According to r2SCAN + SOC + Boltzmann transport with a constant mean free path, NiScSn (#62) (r2SCAN structure, axes b < a < c) (remark: the same calculation in r2SCAN missed its lab check; so anisotropic that a polycrystal's value can lie far from the mean) has a normal Hall coefficient at 295 K (low field along a, negative for n-type conduction) of 5.70 ×10⁻¹⁰ m³/C, a 295 K ordinary Hall coeff. (low field, B along b, − for electrons, + for holes) of 1.98 ×10⁻¹⁰ m³/C, an ordinary Hall coefficient R0 in the low-field limit (T = 295 K, H ∥ c, negative for electrons) of 3.19 ×10⁻¹⁰ m³/C and a 295 K ordinary Hall coeff. (low field, avg. over directions, − for electrons, + for holes) of 3.62 ×10⁻¹⁰ m³/C.
At the r2SCAN level, monoclinic (P21/c) ZrO2 with Ba on 6.25% of the cation sites and compensating vacancies on 3.12% of the O sites (stress-free, one quasi-random Zr30Ba2O62 cell) (remark: not checked against measurements) shows a pseudocubic short-axis length of 5.138 Å, a bpc (apc ≤ bpc ≤ cpc) of 5.294 Å and a longest pseudocubic axis of 5.334 Å.
According to RPBE//rev-vdW-DF2, Al(CH3)2Br adsorbed on Mo(111) (remark: the same calculation in rev-vdW-DF2 missed its lab check on binding energies) has a free energy of adsorption with harmonic vibrational contributions at 200 °C and 10 Pa of -0.74 eV, a free energy of adsorption with harmonic vibrational contributions at 300 °C and 10 Pa of -0.45 eV and a free energy of adsorption with harmonic vibrational contributions at 400 °C and 10 Pa of -0.16 eV.
At the DLPNO-CCSD(T)/CBS//B3LYP-D4 plus ωB97M-V/SMD solvation level, the aqueous oxidation of the Si-Si bond of SiH(SiH3)2-SiH3 (a cluster model of silicon) by H2O2 (3 further explicit waters, etchant at 1 mol/L, multistep oxidation) (remark: this method missed its lab check; in ωB97M-V/SMD it lies below a neighboring minimum, so is no barrier from that side) shows a first transition-state Gibbs energy referenced to infinitely separated reactants (silicon–oxygen bond formation and 2 hydrogen transfers, 25 °C) of 117.1 kJ/mol.
At the ωB97M-V//ωB97X-D3(BJ) level, the gas-phase ion-pair formation e⁻ + TaCl(OEt) → Ta(OEt)⁺ + Cl⁻ + e⁻ (remark: not checked against measurements; a ground state's spin is unsure; spin-contaminated) shows a thermodynamic threshold (T = 0 K) of 8.40 eV.
At the ωB97M-V//r2SCAN+rVV10 level, dicarbonyl(cyclopentadienyl)(ethyl)ruthenium adsorbed on OH- and NH-terminated β-Si3N4(0001) (6.0 OH/nm², 6.0 NH/nm²) (1.50 nm² cell) (remark: not checked against measurements; the slab has a lower form) shows a molecular ΔE_ads (negative for binding) of -0.75 eV.
At the PBEsol ΔSCF on r2SCAN+rVV10 geometries level, a surface Ga atom (bonded to 4 N; 2.5 Å below the surface's top heavy atom; one of 6 alike) of GaN(10-10), with one F on each top Ga and one H on each top N (remark: its lab check passed, but had no case like this) shows a gallium 2p3/2 core-electron binding energy shift (ΔCEBE) from the same level in the substrate of 0.30 eV.
At the RPBE level, wolfram (W) (#229) (in tension along [221], other stresses relaxed) (remark: the same calculation in r2SCAN missed its lab check) shows a theoretical tensile strength, taken at the first true-stress peak of 39.4 GPa.
According to HISS, V_O defect in the interface region of a-Al2O3 on a-InGaZn4O7 (0.4 Å into the amorphous Al2O3 from interface 2, at a site bonded to 2 Al + 1 In) (remark: one site in one model; one charge is only metastable; a nearby site is lower; a lower state of another sort isn't counted; includes a wider rearrangement of the stack; not converged with the cell's size; an unsure charge correction; a lower structure may be missing; the same calculation in HSE06 missed its lab check) has an Et − Ev (+2/+1), a-InGaZn4O7 of 4.69 eV and an Et − Ev (+2/0), a-InGaZn4O7 of 3.72 eV.
According to r2SCAN with half a core hole, an O atom (neighbours Zn at 1.94 Å (which has 4 O), Zn at 1.97 Å (4 O), In at 2.17 Å (6 O)) in In-Ga-Zn oxide (amorphous, 1:1:2 metal atomic ratio) (defect-free, quenched sample 1, 1 eV broadening, energy scale calibrated to ZnO's measured peak) (remark: not checked against measurements; a learned potential made the glass) has an oxygen K-edge photoabsorption cross section at peak 1 of 4 of 0.92 Mb, an O K-edge XAS peak cross-section (peak 2 of 4) of 0.96 Mb, an O K-edge XANES peak cross-section (peak 3 of 4) of 1.00 Mb and an O K-edge absorption cross section at the 4th of 4 peaks of 0.51 Mb.
At the r2SCAN + Boltzmann transport with a constant mean free path level, LuNi2B2C (I4/mmm) (r2SCAN structure) (remark: this method missed its lab check) shows an effective carrier density derived from the magnitude of the averaged Hall coefficient at 295 K of 2.53 ×10²² cm⁻³ and a Hall mobility per nm of mean free path at 295 K of 2.54 cm² V⁻¹ s⁻¹.
At the r2SCAN level, an O atom (bonded to 3 In; 3.63 Å from the defect) at an O vacancy holding one H (charge +1; as H on metal; the missing O was bonded to 3 In; nearest metals In at 1.9 Å, In at 2.3 Å, In at 2.4 Å, In at 3.4 Å and In at 4.0 Å) in amorphous In2O3 (remark: not checked against measurements; a learned potential made the glass; without the cell's charged background, about 0.2 eV higher per unit of positive charge; with the core hole its sign may differ) shows an O 1s binding energy shift without final-state effects, relative to the O average in the defect-free film of -0.05 eV and a defect-induced initial-state shift in the O 1s binding energy of the same atom of 0.00 eV.
According to harmonic transition-state theory on r2SCAN+rVV10//rev-vdW-DF2, the reaction NH3* + I* → NH2* + HI* on Al-terminated Al3Ti(110) (remark: the same calculation in rev-vdW-DF2 missed its lab check on barriers) has a base-10 logarithm of the per-site reverse rate constant in s⁻¹ at 300 °C and unit coverages of 8.9.
According to r2SCAN-D4//rev-vdW-DF2, solid W(C6H6)2 (molecular crystal, space group Pa-3, 4 formula units per primitive cell, hypothetical packing copied from the Cr analogue) (remark: the same calculation in rev-vdW-DF2 missed its lab check on differences between like compounds; melting and decomposition are ignored; this method overstates metal-organics' vapor pressures, on average over tenfold; the crystal wasn't fully relaxed) has a decimal logarithm of the saturated vapour pressure in Pa at 25 °C of -1.2, a decimal logarithm of the saturated vapour pressure in Pa at 100 °C of 1.9, a decimal logarithm of the saturated vapour pressure in Pa at 150 °C of 3.3, a decimal logarithm of the saturated vapour pressure in Pa at 200 °C of 4.4 and a T_sub(P_vap = 1 Torr) of 382 K.
At the r2SCAN level, O on S's site next to Ta on Mo's site in 2H-MoS2 (P63/mmc) (2H polytype, at the measured lattice, charge -1, Cs symmetry) shows a bond length r(O–Ta) in the defect centre of 2.055 Å and a net integrated spin magnetization of 0 μB.
At the r2SCAN+rVV10 level, wurtzite-type ZnO ((0001) film at +1% biaxial strain) (remark: not checked against measurements) shows an a of 3.258 Å and a lattice parameter c of 5.141 Å.
According to HSE06 (relaxed in HSE06), chlorine incorporated in place of oxygen in an amorphous In-Ga-O network (In-to-Ga ratio of 2 to 1) (at an O site originally bonded to Ga at 1.87 Å, Ga at 1.89 Å, In at 2.41 Å, In at 2.47 Å, Fermi level at the conduction band minimum, against ½Cl2 and ½O2) (remark: a learned potential made the glass; not checked against measurements; one site in one model) has a defect formation energy E^f[X^q] for q = +1 of 2.30 eV and a defect formation energy E^f[X^q] for q = -1 of 3.59 eV.
At the r2SCAN level, strontium- and zirconium-codoped wurtzite AlN, with 8.33% and 8.33% of cation sites occupied, respectively (stress-free, one quasi-random Al40Sr4Zr4N48 cell) (remark: not checked against measurements) shows an a of 3.223 Å and a lattice parameter c of 5.102 Å.
At the r2SCAN ΔSCF level, an O atom (neighbours Zn at 2.05 Å (which has 4 O), In at 2.06 Å (4 O), In at 2.16 Å (6 O), In at 2.24 Å (5 O)) in amorphous In-Zn oxide (In:Zn = 2:1) (defect-free, quenched sample 1) (remark: not checked against measurements; a learned potential made the glass) shows an EB(O 1s) − ⟨EB(O 1s, defect-free film)⟩ of 0.31 eV.
According to r2SCAN-D4//ωB97X-D3(BJ), the gas-phase dissociation dmap → CH2NMe2 + MeCHO (parent molecule: 1-dimethylamino-2-propoxyl radical) (remark: not checked against measurements) has a BDE(0 K) of 0.18 eV.
At the rev-vdW-DF2 level, cyclo[CH(O)CHCHCHCHCHCHCH] adsorbed on Cu(111) shows a closest O(ads)–Cu(surf) contact of 2.02 Å, a closest C(ads)–Cu(surf) contact of 2.16 Å, an intramolecular O–C bond length of the adsorbed species of 1.43 Å and a longest C-C bond length in the adsorbate of 1.53 Å.
According to ωB97X-D3(BJ), the gas-phase ligand exchange NbCl5 + Al(CH3)3 → Nb(CH3)Cl4 + Al(CH3)2Cl has a length of the newly formed Nb–C bond in the first product of 2.14 Å, a Mayer bond order (MBO) of the newly formed Nb–C bond in the first product of 1.13, a charge on Nb in the first product from Hirshfeld population analysis of 0.75 e, a distance between the newly bonded Al and Cl atoms in the second product of 2.11 Å, a Mayer bond order (MBO) of the newly formed Al–Cl bond in the second product of 1.14 and a Hirshfeld charge on Al in the second product of 0.58 e.
At the RPBE on r2SCAN geometries level, nickel at an interstitial site (Ni_i) in N3Ta4 (#139) (an ordered alloy) (remark: not checked against measurements) shows a solution energy of Ni relative to bulk Ni of 2.33 eV.
At the LDA level, monoclinic (P21/c) Hf0.5Zr0.5O2 with W on 6.25% of the cation sites and compensating vacancies on 3.12% of the cation sites (stress-free, one quasi-random Zr15Hf14W2O64 cell) shows a mean static k value at fixed strain of 19.4, a lowest principal low-frequency permittivity at constant strain, electronic plus ionic of 15.8, an intermediate principal clamped static permittivity ε^S of 20.6 and a greatest principal value of the static relative permittivity tensor at zero strain change of 21.9.
According to optB88-vdW on rev-vdW-DF2 geometries, an ordered monolayer of the phosphonic acid C12H27O3P (R-PO(OH)2 → RPO3H* + ½ H2, R = dodecyl) on (0001) face of bare cobalt (3.81 molecules per nm², 1 per cell) (remark: not checked against measurements; noisy by about 0.05 eV) has a bare-substrate work function of 5.23 eV.
At the harmonic transition-state theory on optB88-vdW//rev-vdW-DF2 level, the reaction Ir(EtCp)(cod)* → Ir(cod)* + (EtCp)* on Ir(211) (cod: 1,5-cyclooctadiene) (remark: the same calculation in rev-vdW-DF2 missed its lab check on barriers) shows a log10 of the forward rate coefficient in s⁻¹ at 200 °C of 8.2, a log10 of the forward rate coefficient in s⁻¹ at 300 °C of 9.2, a log10 of the forward rate coefficient in s⁻¹ at 400 °C of 9.9, a base-10 logarithm of the per-site reverse rate constant in s⁻¹ at 300 °C and unit coverages of -7.6 and a log10 of the probability of reaction per surface impingement from the gas at 300 °C of 0.0.
According to r2SCAN+rVV10, a C atom (bonded to H, 2 C and Ru, and to Ru of the surface) of intact adsorbed RuCp2 on Ru(0001), with a quarter layer of O in hcp hollows (2×2) (coverage 0.99 per nm²) has a C-H bond distance of 1.14 Å, a r(C-C) of 1.45 Å, a C-Ru bond distance of 2.17 Å, a length of the C-Ru bond to the substrate of 2.37 Å and a height above the topmost non-hydrogen atom of the adsorbate-free surface of 1.2 Å.
According to PBE0-D3(BJ), gaseous Ru(C5Me5)2 has a μ of 0.00 D, a HOMO eigenvalue of -5.50 eV, a calculated HOMO/LUMO gap, ΔEH-L of 5.24 eV, a zero-point vibrational correction of 1171.5 kJ/mol, a standard molar entropy at 298 K of 662 J/(mol K) and a harmonic wavenumber of the most intense infrared absorption of 3034 cm-1.
At the PBE0-D3(BJ)//ωB97X-D3(BJ) level, gaseous Nb(OMe) (name: methoxoniobium) (remark: the triplet is spin-contaminated, so the true gap may differ much) shows an electronic energy of the triplet state with respect to the quintet state of 0.53 eV.
At the PBE0-D3(BJ)//ωB97X-D3(BJ) level, the gas-phase dissociative ionization e⁻ + GeMe3I → GeMe3 + I⁺ + 2 e⁻ (remark: not checked against measurements) shows a thermodynamic threshold (T = 0 K) of 13.56 eV.
At the PBE0-D3(BJ)//ωB97X-D3(BJ) level, the gas-phase dissociative electron attachment e⁻ + Ir(Me-amd)(C2H4)2 → Ir(C2H4)2 + Me-amd⁻ (Me-amd: N,N'-dimethylacetamidinato) (remark: not checked against measurements) shows a thermodynamic threshold (T = 0 K) of 1.86 eV.
At the r2SCAN+rVV10 level, Al0.67Sc0.33N in the wurtzite structure with 2.08% of its cations and 2.08% of its nitrogen atoms removed to form compensating vacancies (stress-free, one quasi-random Al31Sc16N47 cell, uniform polarization reversal through the layered hexagonal structure) shows a half the switched polarization along c of 97.2 μC cm⁻², an average anion displacement relative to the cations of 0.940 Å and an anion effective charge Z_eff averaged over its displacement of -3.04 e.